Simulation summary

Formula  System  Functional  Remark  Result
TiN(100) surface without adsorbates  one impact of a neutral 50 eV Ar atom, 0 K slab, normal-incidence trajectory whose line lies 1.08 Å from N at the top and 1.12 Å from Ti 0.2 Å under the top  r²SCAN molecular dynamics  one trajectory, not a mean  Ar projectile depth at deepest penetration (from the topmost host atom, positive downward) 0.62 Å; distance of closest approach between the projectile and any N atom 1.59 Å; distance of closest approach between the projectile and any Ti atom 1.51 Å; maximum recoil energy E_r,max of Ti slab atoms 13.63 eV; maximum recoil energy E_r,max of N slab atoms 5.63 eV
adsorbate-free Cu(111)  one impact of a neutral 50 eV Ar atom, approach at 55° from perpendicular, extrapolated incoming path passing two first-layer Cu atoms at 1.03 and 1.82 Å, target temperature 0 K  r²SCAN molecular dynamics  one trajectory, not a mean  Ar projectile depth at deepest penetration (from the topmost host atom, positive downward) -1.18 Å; distance of closest approach between the projectile and any Cu atom 1.44 Å; maximum recoil energy E_r,max of Cu slab atoms 9.90 eV